Computed values

Task: estimate the r2SCAN with half a core hole result for a random O atom in low-density non-crystalline InGaZnO4 (mass density 4.75 g/cm³) (no defects) (remark: such values missed their lab check; a learned potential made the glass).
Answer: photon energy at which the O K-edge absorption cross-section rises to 0.25 Mb (mean of 64 sites, 1 eV broadening, calibrated on the experimental ZnO peak) 531.86 eV, lower end of the range of oxygen K-edge onsets across 64 sites (defined at 0.25 Mb, 1 eV spectral broadening, energy axis calibrated with the measured ZnO peak) 530.54 eV, O K-edge XANES onset energy (maximum across 64 sites, 0.25 Mb cross-section criterion, 1 eV broadening, energy scale aligned with the measured ZnO peak) 533.46 eV, standard deviation (1σ) of the O K-edge absorption onset over 64 sites 0.59 eV, O K-edge XANES onset at 0.25 Mb (mean of the 7 sites with 2 Ga and 1 Zn nearest neighbours, broadened by 1 eV, energy scale aligned to the measured ZnO peak) 532.67 eV and O K-edge XANES onset at 0.25 Mb (mean of the 9 sites with 2 In and 1 Ga nearest neighbours, broadened by 1 eV, energy scale aligned to the measured ZnO peak) 531.54 eV